Computed values

[RPA@r2SCAN] PtAlSn (F-43m): energy of mixing from PtSn2 and PtAl2 in the Fm-3m structure = -29.38 meV/atom